compound; symmetry; theory; remark; energy of mixing from HgSe and HgS in the F-43m structure [meV/atom]
Hg4SeS3; No. 215; HSE; doubtful: it includes the strain energy of another functional's geometry; 6.006